Calculated properties

formula & system & method & remark & O 1s core-level shift (CLS) referenced to the ideal bulk crystal [eV] \\
\hline
cubic yttrium(III) oxide & hydrogen-silicon pair (H$_\text{i}$–Si$_\text{Y}$), charge +2, on the Y site with 6 O at 2.25 to 2.33 Å, atom: O with 1 H at 0.99 Å, 3 Y at 2.26 to 2.31 Å and 1 O at 2.58 Å, 1.0 Å from the defect & HSE06 ΔSCF on r²SCAN geometries & such values missed their lab check & 2.59 \\